DFT results

1. In₃Ga₂AlN₆ [Cm, monoclinic]: DFT (PBEsol) excess enthalpy over a mechanical mixture of P31m Ga₅AlN₆ and P31m In₅AlN₆ 6.021 meV per atom, hole effective mass (harmonic mean over directions) 0.320 m0